First-principles data

* galenobismutite (Bi$_{2}$PbS$_{4}$): r2SCAN+rVV10 ρ 7.15 g/cm3, signed distance to the hull of all other phases (positive above) -3 meV atom⁻¹, atomisation energy per atom 3.45 eV atom⁻¹ [measured: density 7.04 g/cm³ (galenabismuthite, 298 K, specific gravity)]